Computed values

Calculations on the gas-phase dissociation Ni(dmamp)2 → Ni(dmamp) + dmamp (dmamp: 1-dimethylamino-2-methyl-2-propoxo) with ωB97M-V//ωB97X-D3(BJ) (remark: not checked against measurements; the double hybrid and the other functionals disagree) yield a D_0 of 4.55 eV.